Q: What does LDA give for gray arsenic (+2% [1-100] uniaxial strain)?
A: The lowest optical phonon frequency at Γ (imaginary shown as negative) is 140.9 cm⁻¹.

Task: estimate the r2SCAN result for Al2Mn (space group P4/mmm, No. 123).
Answer: net magnetic moment μ 0.61 μ_B/atom

Task: estimate the PET-OMat-S (machine-learned potential) result for NbAl2Hf2N5 (space group R-3m, No. 166).
Answer: bulk modulus 241 GPa

Q: What does mTASK give for GaSc3Lu2N6 (space group Pm, No. 6)?
A: The computed electronic band gap is 1.22 eV.

Q: What does HSE06 give for FeMn5 (space group Cm, No. 8) ((100) in-plane biaxial strain of +0.8%)?
A: The density of states within about 0.2 eV of the Fermi energy is 0.500 states/eV per atom, the strain energy is 1.810 meV atom⁻¹ and the average in-plane stress (tensile positive) is 3.593 GPa.

Q: What does LAK give for InB3N2Sb2 (space group Pmm2, No. 25)?
A: The density of states within about 0.2 eV of the Fermi energy is 0.064 states/eV per atom.

Q: What does r2SCAN+D4 give for Hg4Se3S (space group Cc, No. 9)?
A: The optical transition energy (median) is 4.205 eV.

Q: What does LAK give for Al12NbTi3 (space group Im-3m, No. 229)?
A: The reflectance (589 nm) is 43.73 %, the n(589 nm) is 2.962, the k at 589 nm is 2.315, the n(193 nm) is 1.521 and the k at 193 nm is 3.199.

Task: estimate the EAM (force field) result for L10 PtNi (space group P4/mmm, No. 123) ((100) in-plane biaxial strain of -1.2%).
Answer: volume per atom 12.5 Å^3/atom

Task: estimate the r2SCAN+rVV10 result for NiSe2 (nickel diselenide) (space group P6_3mc, No. 186).
Answer: density of states within about 0.2 eV of the Fermi energy 0.413 states/eV per atom

Task: estimate the HSE03 result for Ti12CO3N2 (space group Cmm2, No. 35) (at 10 GPa).
Answer: computed electronic band gap 0.00 eV

Q: What does CHGNet 0.3.0 (machine-learned potential) give for Ru2CaS5O (space group Cm, No. 8)?
A: The volume per atom is 17.1 Å^3/atom.